MnBr3 (R3, #146); hybrid DFT (HSE06); calculated band gap 0.8 eV
ScCrN2 (C2/c, #15); r²SCAN+rVV10; calculated band gap 1.4 eV